Calculated properties

| Compound | Symmetry | System | Theory | Remark | Result |
|---|---|---|---|---|---|
| Ir atom inserted into amorphous InGaZnO4 | - | q = +3, E_F = E_g/2 above the VBM, average of the lowest-energy sites of all cells | r²SCAN | not checked against measurements; a learned potential made the glass; charge or spin leaves the guest in some cells | heat of solution relative to bulk Ir 0.42 eV; solution energy referenced to the isolated Ir atom -6.68 eV |
| the reaction SiH3N(CH3)2* → SiH2N(CH3)2* + H* on Si-terminated TaSi2(10-12) precovered with 6.5 I per nm² | - | 1.53 nm² cell | harmonic transition-state theory on optB88-vdW//rev-vdW-DF2 | the same calculation in rev-vdW-DF2 missed its lab check on clean surfaces' barriers; the surface itself rearranges; an adsorbed state may be short-lived; it may split as it lands; the search may have missed a lower arrangement of the layer; may be too fast, as any rise to the separated fragments isn't counted | log10 of the forward rate constant in s⁻¹ at 200 °C -12.4; log10 of the forward rate constant in s⁻¹ at 300 °C -8.6; log10 of the forward rate constant in s⁻¹ at 400 °C -5.9 |
| the aqueous cleavage of the Si-Si bond of SiF-Si at a corner of a ten-atom cage cut from silicon and capped with H, as on a (111) face (a cluster model of silicon) by water (helped by NH3) | - | 3 further explicit waters, etchant at 1 mol/L, associative path | r2SCAN-D4/SMD//B3LYP-D4 | this method missed its lab check | ΔG‡(25 °C, largest rise from reactants or any earlier minimum) 44.0 kJ/mol; per-bond log10 TST rate (rate in s⁻¹) for 1 M etchant at T = 25 °C 5.1 |
| cleavage of the Si–O bond by aqueous HF2⁻ in the Si(OH)2F-OSiH3 cluster model of SiO2 | - | associative attack at 1 molar etchant, with 2 more water molecules included explicitly | ωB97M-V/SMD//B3LYP-D4 | this method missed its lab check; rough, as its top isn't a saddle | contribution of the gas-phase electronic energy to Δ‡G at T = 25 °C -89.9 kJ/mol; continuum solvation component of the Gibbs free energy barrier at 25 °C 50.0 kJ/mol; zero-point component ΔE_ZPE of the Gibbs activation energy at 25 °C 14.7 kJ/mol; thermal enthalpy contribution to ΔG‡ at 25 °C -2.6 kJ/mol; ΔG‡ − ΔH‡ at 25 °C (entropic term, −TΔS‡) 56.6 kJ/mol |
| bare monoclinic HfO2(-111) | - | F atom (in F4Ta; bonded to Ta, and to Hf of the surface; F-Ta 2.13 Å, F-surface Hf 2.08 Å) of reacted TaF5 (split into F4Ta (on Hf and O) and F (on Hf)), coverage 0.76 per nm² | PBEsol ΔSCF on r2SCAN+rVV10 geometries | not checked against measurements; other products may be lower | F 1s core-level shift vs. the mean of the 5 F atoms bonded to Ta in gas-phase TaF5 -2.72 eV |
| amorphous oxide with a metal composition of In:Ga:Zn = 3:2:1 | - | O atom (bonded to 2 In and 1 Ga; 3.78 Å from the defect) at interstitial H (charge -1; as H on metal; nearest metals Ga at 1.7 Å, In at 2.1 Å, In at 2.1 Å, In at 2.9 Å and Ga at 3.2 Å) | r²SCAN | not checked against measurements; a learned potential made the glass; usually not the lowest form at this charge; without the cell's charged background, about 0.2 eV higher per unit of positive charge; with the core hole its sign may differ | initial-state O 1s core-level shift (CLS) from the mean O binding energy in the defect-free film -0.59 eV; initial-state O 1s core-level binding energy shift relative to the same atom in the defect-free structure 0.05 eV |
| V2AlC (vanadium aluminum carbide) | P63/mmc | gold diffusion via vacancies, substituting for Al, as a complex with a vacant Al site | optB86b-vdW on r2SCAN geometries | not checked against measurements; activation energies built on it missed their lab check | activation energy for migration within the (001) plane 0.70 eV; highest saddle-point energy for solute jumps, relative to the most stable solute–vacancy pair 0.69 eV |
| hydroxylated α-Al2O3(0001) (15.3 bridging OH/nm²) | - | band of the O-H stretch of weakly hydrogen-bonded OH bonded to two Al (the higher in wavenumber of 2 such; 2 modes per cell) at the reacting site after the step Ru(chd)(CO)3 → Ru(chd)(CO)2* + CO (chd = 1,3-cyclohexadiene), slab model with a cell area of 1.4 nm² | rev-vdW-DF2 | such values missed their lab check in r2SCAN+rVV10; the product may have lower forms | harmonic vibrational frequency (intensity-weighted average) 3724 1/cm |
| reaction CNH2* → NH2* + C* on Si-terminated HfSi(210) (axes b < c < a) | - | - | harmonic transition-state theory on rev-vdW-DF2 | this method missed its lab check on barriers; the surface itself rearranges | log10 of the reverse rate coefficient in s⁻¹ per surface site at 300 °C, for unit coverages of the reacting species 1.4 |
| bare Ru(0001) | - | band of the wag of NH2 bonded to two Ru (one mode per cell) at the reacting site before the step NH2* → NH* + H* (earlier: NH2 is adsorbed alone), 1.0 nm² cell | PBEsol | not checked against measurements | surface-normal component of the infrared intensity per cell 0.0 km/mol |
| amorphous oxide with a metal composition of In:Ga:Zn = 1:3:6 | - | O atom (bonded to 3 In and 1 Zn; 3.81 Å from the defect) at an O vacancy (charge 0; the missing O was bonded to 1 Ga and 3 Zn; nearest metals Zn at 1.5 Å, Ga at 1.6 Å, Zn at 2.0 Å, Zn at 2.7 Å and Zn at 3.5 Å) | r²SCAN | not checked against measurements; a learned potential made the glass; with the core hole its sign may differ | initial-state O 1s core-level shift (CLS) from the mean O binding energy in the defect-free film -0.12 eV; initial-state O 1s core-level binding energy shift relative to the same atom in the defect-free structure 0.04 eV |
| low-density amorphous structure of InGaZnO4 at 5.24 grams per cubic centimetre | - | H atom (neighbours Ga at 1.61 Å (which has 3 O); nearest O at 2.77 and 2.77 Å) at an O vacancy holding one H (charge 0; as H on metal; the missing O was bonded to 2 In and 1 Ga; nearest metals Ga at 1.9 Å, In at 2.3 Å, In at 2.4 Å, In at 2.9 Å and Ga at 3.2 Å) | r²SCAN | not checked against measurements; a learned potential made the glass; this form is never the stable one in HSE06 | ¹H isotropic hyperfine coupling constant 40.6 MHz; smallest-magnitude eigenvalue of the ¹H hyperfine matrix 36.8 MHz; A_mid(¹H) (hyperfine principal value of intermediate magnitude) 38.0 MHz; strongest principal hyperfine coupling to the hydrogen-1 nucleus 46.8 MHz |
| amorphous In-Ga-Zn oxide (In:Ga:Zn = 1:2:1) | - | O atom (bonded to 4 In and 1 Ga at 2.10 to 2.61 Å), defect-free, quenched sample 7 | HSE06 on r2SCAN geometries | such values missed their lab check; a learned potential made the glass | ¹⁷O quadrupole coupling constant (C_Q) 1.92 MHz |
| hexagonal lanthanum oxide | - | Y_La–H_i complex, most stable configuration of each charge state | DD-r2SCAN | not checked against measurements | min eig(P_ij), elastic dipole tensor, q = +1, E_F − E_VBM = 0 (positive for expansion) -4.3 eV; second-largest principal value of the elastic dipole tensor P_ij at q = +1 with the Fermi level at the valence band edge (positive sign for expansion) -0.5 eV; highest principal component of the elastic dipole tensor, P_max (charge state +1, Fermi level at the valence band maximum, positive for expansion of the host) 1.8 eV |
| the reaction SiHCl3* → SiCl3* + H* on Ni/Si-terminated NiSi(111) precovered with 1.9 acac per nm² | - | 1.54 nm² cell, acac: acetylacetonate | harmonic transition-state theory on RPBE//rev-vdW-DF2 | may be too fast, as any rise to the separated fragments isn't counted | base-10 logarithm of the reaction probability per incident gas molecule at 300 °C, if not blocked by the layer -15.3 |
| W (tungsten) | Im-3m | Ga substituting for W at a ⟨100⟩ edge dislocation, ⟨100⟩(011) slip system, dislocation line along ⟨011⟩, one defect every 8.9 Å along the dislocation | RPBE on PBEsol geometries | the same calculation in r2SCAN missed its lab check | defect–dislocation interaction energy, with attraction counted as positive 1.60 eV |